## Sc2FeRu2Rh3B2 (110) surface (Pbam, #55)
DFT (r2SCAN) results
γ_surf: 2.48 J m⁻²